* monoclinic As2Se3, Ni replacing As, Wyckoff position 4e, coordinated by 3 Se at 2.42 Å on average: r2SCAN+rVV10 distance from the Ni atom to its nearest neighbour, Se (charge 0) 2.34 Å, displacement of the Ni atom from the lattice site (charge 0) 0.33 Å, distance from the Ni atom to its nearest neighbour, Se (charge -1) 2.37 Å, displacement of the Ni atom from the lattice site (charge -1) 0.35 Å, distance from the Ni atom to its nearest neighbour, Se (charge -3) 2.30 Å, displacement of the Ni atom from the lattice site (charge -3) 1.24 Å
* MgZn3Se4 in P-43m, interstitial Ni, an ordered alloy: r2SCAN distance from the Ni atom to its nearest neighbour, Se (charge +2) 2.43 Å, distance from the Ni atom to its nearest neighbour, Se (charge +1) 2.30 Å